Calculated properties

Calculations on the Σ9 (552)/(-1-12)[1-10] asymmetric tilt grain boundary in bcc Nb with DFT-r2SCAN (remark: not checked against measurements) yield a separation work with plain, relaxed crystal surfaces as the final state of 3.74 J m⁻² and an ideal work of cleavage of the bulk crystal on the GB planes of 4.97 J m⁻².